| Crystal | Space group | Case | Method | Remark | Result |
|---|---|---|---|---|---|
| surface Ti vacancy on Si/Ti-terminated TiSi(001) (FeB structure) | - | without reconstruction, thermodynamically most stable termination | RPBE | the same calculation in r2SCAN missed its lab check on pure metals' adatoms; a lower path may exist; uses lower magnetic states in which it wasn't relaxed; this ideal face wouldn't be stable in equilibrium | activation energy for migration across [010] 2.66 eV; Q$_{⊥}$ (E$_{f}$ + E$_{m}$) for diffusion perpendicular to [010], stoichiometric crystal at 300 °C 3.45 eV |
| zircon-type hafnium orthosilicate | - | H$_{\mathrm{i}}$ diffusion, path: the lowest for long-range travel, charge -1 | r2SCAN meta-GGA | not checked against measurements | migration barrier E$_{m}$ 0.44 eV; ΔV$_{m}$ (> 0 if the migration barrier rises under compression) -0.8 Å3; dE_m/dε for in-plane biaxial strain, (001) plane (ε > 0 in tension) -8 meV/%; strain derivative of the migration barrier for uniaxial stress along [100] (tensile strain positive) -4 meV/% |
| the Al vacancy on Al/Y-terminated C15 Al2Y(110) | - | ideal cut, lowest-energy termination | DFT (PBEsol) | the same calculation in r2SCAN missed its lab check on pure metals' adatoms; its lowest form is Y vacancy plus Y on Al's site; a lower path may exist; this ideal face wouldn't be stable in equilibrium | activation energy for migration across [$\bar{1}$10] 3.74 eV; Q$_{⊥}$ (E$_{f}$ + E$_{m}$) for diffusion perpendicular to [$\bar{1}$10], stoichiometric crystal at 300 °C 4.41 eV; E$_{m}$ across [$\bar{1}$10] (from the lowest metastable state on the path) 3.55 eV |
| α-aluminium oxide | - | He$_{\mathrm{i}}$ diffusion, path: the lowest for long-range travel, charge 0 | HSE06 hybrid DFT | not checked against measurements | migration barrier E$_{m}$ 2.32 eV; ΔV$_{m}$ (> 0 if the migration barrier rises under compression) 2.6 Å3; dE_m/dε for in-plane biaxial strain, (001) plane (ε > 0 in tension) -154 meV/%; minimum strain derivative of the migration barrier over orientations, uniaxial stress along [100] (tensile strain positive) -91 meV/%; max. dE_m/dε over orientations (uniaxial stress ∥ [100], tensile ε > 0) -35 meV/% |
| cubic hafnium mononitride | Fm$\bar{3}$m | vacancy-mediated migration of Li, occupying the Hf lattice site, associated with a missing Hf atom | r2SCAN meta-GGA | not checked against measurements; activation energies built on it missed their lab check | 3D migration barrier 3.66 eV; E$_{saddle}$,max (solute hops) − E$_{min}$ (solute–vacancy pair) 1.44 eV |
| β-silicon nitride | - | Ar$_{\mathrm{i}}$ diffusion, path: the lowest for long-range travel along one line, charge 0 | HSE06 hybrid DFT | not checked against measurements | migration barrier E$_{m}$ 0.05 eV; ΔV$_{m}$ (> 0 if the migration barrier rises under compression) -0.1 Å3; dE_m/dε for in-plane biaxial strain, (001) plane (ε > 0 in tension) -6 meV/%; strain derivative of the migration barrier for uniaxial stress along [100] (tensile strain positive) -2 meV/% |
| silicon vacancy on the (11$\bar{2}$0)-oriented surface of C40-structured NbSi$_{2}$ terminated by both Nb and Si atoms | - | without reconstruction, thermodynamically most stable termination | RPBE | the same calculation in r2SCAN missed its lab check on pure metals' adatoms; its lowest form is Si vacancy plus Si on Nb's site plus Nb on Si's site; this ideal face wouldn't be stable in equilibrium | migration barrier along [001] 1.69 eV; activation energy for diffusion along [001] (formation + migration), stoichiometric crystal at 300 °C 2.91 eV; migration energy barrier E$_{m}$ along [001] with respect to the path's lowest metastable configuration 1.52 eV |
| rutile stannic oxide | - | In$_{\mathrm{i}}$ diffusion, path: the lowest for long-range travel along one line, charge +3 | r2SCAN meta-GGA | not checked against measurements | migration barrier E$_{m}$ 0.38 eV |
| monoclinic HfO2 | P21/c | Ti migration by the interstitial mechanism, path: the lowest for long-range travel along one line, charge +4 | HSE06 hybrid DFT | not checked against measurements | migration barrier E$_{m}$ 2.31 eV |
| ZrB2 | P6/mmm | Cu migration by the interstitial mechanism | HSE06 on r2SCAN geometries | not checked against measurements; a hybrid on so coarse a k-mesh is unreliable in a metal | E$_{m}$ in the (001) plane 2.53 eV |
| diffusion of the Si vacancy along the coincidence interface of tetragonal MoSi2(110) with Si-terminated 3C-SiC(111) | - | matched at 4:9 surface cells, rotated by 0.1°, SiC strained by -2% and -2.3% | RPBE | the same calculation in r2SCAN missed its lab check; an idealized interface | migration barrier along [$\bar{1}$11] 0.94 eV; E$_{m}$ in the plane, perpendicular to [$\bar{1}$11] 0.94 eV; lowest activation energy for migration along the boundary minus that in the bulk 0.41 eV; migration barrier in the easiest direction minus the bulk's, plus the segregation energy -0.53 eV |
| diffusion of the Al vacancy along the Σ5 (210)[001] symmetric tilt grain boundary in L12 Al3Sc | - | - | r2SCAN meta-GGA | not checked against measurements | migration barrier along [001] 0.71 eV; migration barrier along [1$\bar{2}$0] 0.44 eV; lowest activation energy for migration along the boundary minus that in the bulk -0.61 eV; migration barrier in the easiest direction minus the bulk's, plus the segregation energy -1.47 eV |
| tetragonal copper dialuminide | I4/mcm | vacancy-mediated migration of Fe, occupying the Al lattice site, associated with a missing Al atom | r2SCAN meta-GGA | not checked against measurements; an upper bound; a lower path may be missing; activation energies built on it missed their lab check | E$_{m}$ in the (110) plane 0.92 eV; E$_{m}$ (3D), upper bound 1.11 eV; E$_{saddle}$,max (solute hops) − E$_{min}$ (solute–vacancy pair) 0.69 eV |
| TaSi2 | P6222 | Ag migration by the vacancy mechanism, on Ta's site, paired with a vacancy of Ta | PBEsol on r2SCAN geometries | not checked against measurements; an upper bound; a lower path may be missing; activation energies built on it missed their lab check | 3D migration barrier 5.55 eV; E$_{saddle}$,max (solute hops) − E$_{min}$ (solute–vacancy pair) 3.99 eV |
| alpha-tantalum metal | - | vacancy-mediated Si diffusion on the Ta sublattice, path: the lowest for long-range travel | r2SCAN meta-GGA | - | migration barrier E$_{m}$ 0.91 eV |
| V_Si on Si-terminated C49-TiSi$_{2}$(021) | - | ideal bulk termination | r2SCAN meta-GGA | this method missed its lab check on pure metals' adatoms; another, rearranged cut of this plane is lower; this ideal face wouldn't be stable in equilibrium | migration barrier along [100] 1.22 eV; activation energy for diffusion along [100] (formation + migration), stoichiometric crystal at 300 °C 1.57 eV; migration energy barrier E$_{m}$ along [100] with respect to the path's lowest metastable configuration 0.97 eV; activation energy for migration across [100] 1.45 eV; Q$_{⊥}$ (E$_{f}$ + E$_{m}$) for diffusion perpendicular to [100], stoichiometric crystal at 300 °C 1.79 eV |
| α-quartz silicon dioxide | - | S$_{\mathrm{i}}$ diffusion, path: the lowest for long-range travel along one line, charge 0 | r2SCAN meta-GGA | not checked against measurements | migration barrier E$_{m}$ 0.93 eV |
| cubic RuTi | Pm$\bar{3}$m | vacancy-mediated migration of Mo, occupying the Ru lattice site, associated with a missing Ru atom | r2SCAN meta-GGA | not checked against measurements; an upper bound; activation energies built on it missed their lab check | 3D migration barrier 4.22 eV; E$_{saddle}$,max (solute hops) − E$_{min}$ (solute–vacancy pair) 3.79 eV |
| wurtzite GaN | P63mc | Ca migration by the interstitial mechanism, path: the lowest for long-range travel within one plane, charge +2 | HSE06 hybrid DFT | not checked against measurements | migration barrier E$_{m}$ 1.32 eV; ΔV$_{m}$ (> 0 if the migration barrier rises under compression) 2.0 Å3; dE_m/dε for in-plane biaxial strain, (001) plane (ε > 0 in tension) 227 meV/%; minimum strain derivative of the migration barrier over orientations, uniaxial stress along [100] (tensile strain positive) 76 meV/%; max. dE_m/dε over orientations (uniaxial stress ∥ [100], tensile ε > 0) 78 meV/% |
| niobium metal | - | vacancy-mediated Mo diffusion on the Nb sublattice, path: the lowest for long-range travel | r2SCAN meta-GGA | an unconfirmed saddle | migration barrier E$_{m}$ 1.18 eV |
| the Cu vacancy on fcc Cu(210) | - | ideal cut | r2SCAN meta-GGA | this method missed its lab check on pure metals' adatoms; this ideal face wouldn't be stable in equilibrium | migration barrier along [001] 0.64 eV; activation energy for migration across [001] 0.73 eV |
| adsorbed Si atom on Hf/Si-terminated HfSi(001) (FeB type) | - | without reconstruction, thermodynamically most stable termination | DFT (PBEsol) | the same calculation in r2SCAN missed its lab check on pure metals' adatoms; this ideal face wouldn't be stable in equilibrium | migration barrier along [010] 1.26 eV |
| homoepitaxial Ir adatom on fcc Ir(311) | - | larger supercell (165 sites), unreconstructed surface | RPBE | the same calculation in r2SCAN missed its lab check | migration barrier along [0$\bar{1}$1] 0.95 eV; activation energy for migration across [0$\bar{1}$1] 1.50 eV |
| cubic indium sesquioxide | - | Be$_{\mathrm{i}}$ diffusion, path: the lowest for long-range travel, charge +2 | HSE06 hybrid DFT | not checked against measurements | migration barrier E$_{m}$ 1.78 eV |
| hexagonal titanium diboride | P6/mmm | Ru$_{\mathrm{i}}$ diffusion | optB86b-vdW on r2SCAN geometries | not checked against measurements | E$_{m}$ in the (001) plane 0.30 eV; 3D migration barrier 1.86 eV |
| Cu vacancy on Al-terminated D513 Cu2Al3(0001) | - | surface atoms displaced to the lowest-energy structure found in the as-cut cell | r2SCAN meta-GGA | this method missed its lab check on pure metals' adatoms; its lowest form is Al vacancy plus Al on Cu's site; a lower path may exist; this form of the face wouldn't be stable in equilibrium | diffusion barrier E$_{m}$ 1.61 eV; effective diffusion barrier, formation energy plus migration barrier, stoichiometric crystal at 300 °C 2.25 eV; saddle-point energy relative to the unreconstructed defect 1.33 eV |
| cubic lithium aluminide | Fd$\bar{3}$m | aluminum-on-lithium-site plus lithium monovacancy pair | RPBE | the same calculation in r2SCAN missed its lab check on diffusion in compounds | migration barrier E$_{m}$ 0.15 eV |
| Mo vacancy on Al-terminated A15 Mo3Al(210) | - | without reconstruction, thermodynamically most stable termination | RPBE | the same calculation in r2SCAN missed its lab check on pure metals' adatoms; a lower path may exist; this ideal face wouldn't be stable in equilibrium | migration barrier along [001] 1.96 eV; activation energy for migration across [001] 4.29 eV |
| Sc adatom on Al/Sc-terminated C15 Al2Sc(110) | - | without reconstruction, thermodynamically most stable termination | r2SCAN meta-GGA | this method missed its lab check on pure metals' adatoms; its lowest form is Sc on Al's site plus Al adatom; no saddle was resolved above the path's highest minimum; the saddle point is unconfirmed; uses lower magnetic states in which it wasn't relaxed; this ideal face wouldn't be stable in equilibrium | migration barrier along [$\bar{1}$10] 1.79 eV; activation energy for diffusion along [$\bar{1}$10] (formation + migration), stoichiometric crystal at 300 °C 2.38 eV; migration energy barrier E$_{m}$ along [$\bar{1}$10] with respect to the path's lowest metastable configuration 1.38 eV |
| aluminum nitride | - | vacancy-mediated Sn diffusion on the Al sublattice, path: the lowest for long-range travel within one plane, charge -2 | r2SCAN meta-GGA | not checked against measurements | migration barrier E$_{m}$ 2.71 eV |
| hexagonal AlCTi$_{2}$ | P6$_{3}$/mmc | vacancy-mediated migration of Co, occupying the Al lattice site, associated with a missing Al atom | optB86b-vdW on r2SCAN geometries | not checked against measurements; a lower path may be missing; activation energies built on it missed their lab check | E$_{m}$ in the (001) plane 0.85 eV; E$_{saddle}$,max (solute hops) − E$_{min}$ (solute–vacancy pair) 0.35 eV |
| monoclinic HZO | Pc | Pd$_{\mathrm{i}}$ diffusion, an ordered alloy, path: the lowest for long-range travel along one line, charge 0 | r2SCAN meta-GGA | not checked against measurements | migration barrier E$_{m}$ 0.97 eV |